Computed values

ZrTiO₄ [Cm, #8] (+1.6% uniaxial strain along [010], other dimensions held) was studied in PBEsol (remark: doubtful), where its CBM effective mass equals 5.47 m_e. SnBr4 [P21/c] (+0.75% shear strain between [010] and [001]) was studied in rev-vdW-DF2, where its CBM effective mass equals 0.62 m_e. Within MS2, AgLiTa₂O₆ [R3, #146] is found to have a CBM effective mass of 1.20 m_e. Within LDA, InGa₃AlN₅ [P1, #1] (P1 order with 80% unlike pairs) is found to have a CBM effective mass of 0.16 m_e. Within PBEsol, HfZrTiSiO8 [P2] (-2% biaxial strain in the (100) plane) is found to have a CBM effective mass of 0.98 m_e. Within r2SCAN, TiO₂ [P6₂22, #180] is found to have a CBM effective mass of 1.21 m_e. In experiments on TiO2 (anatase, I41/amd), the electron mass is 1 m_e (single crystal). Within PBE, Cd2ZnF6 [Immm] (at 6 GPa) is found to have a CBM effective mass of 0.38 m_e. VIrSi [F4̄3m, #216] was studied in r2SCAN, where its CBM effective mass equals 0.38 m_e.